DFT results

Calculations on the rubidium lead selenide Rb<sub>2</sub>Pb<sub>2</sub>Se<sub>3</sub> (C2/c) with HSE06 hybrid DFT yield a calculated min. direct gap of 1.56 eV.